Task: estimate the DFT (r2SCAN) result for AlIn$_3$O$_6$ in R3 (biaxially strained by +1% in the (11$\bar{2}$0) plane).
Answer: mean atomic volume 12 Å³/atom

Q: What does DFT (PBEsol) give for In2GaAlO6 in #187?
A: The effective mass of electrons is 0.23 mₑ.

Q: What does revTPSS give for SbGa$_4$As$_5$ in I$\bar{4}$?
A: The mean atomic volume is 25 Å³/atom.

Task: estimate the DFT (PBEsol) result for Ni$_2$PtPd in P2/m.
Answer: mean density of states in a window of roughly ±0.2 eV centred on E$_F$ 1.550 states/eV per atom, ⟨v$_F$⟩ 2.585 10⁵ m/s, spin polarization around the Fermi energy -67.36 % and maximum spin magnetic moment on a single atom 0.813 μ_B